Calculated properties

Calculations on MgAgS2O6 (C2/m) with SevenNet-l3i5 (machine-learned potential) yield an enthalpy of formation of -1.4 eV atom⁻¹.
With r2SCAN, we obtain for wurtzite AlAs (P63mc) (-2.4% uniaxial strain along [0001]) a strain energy per atom of 6.274 meV/atom and a σ (uniaxial, tension positive) of -3.654 GPa.
With r2SCAN, we obtain for Zr3AgAl3Si2 (P-62m) (remark: doubtful) a bulk resistivity at room temperature of 245 uOhm cm.
Calculations on GeSbTe3 (R-3) with PET-OMat-S+D3(BJ) (machine-learned potential) yield a lowest optical phonon frequency at Γ (imaginary shown as negative) of 35.27 1/cm.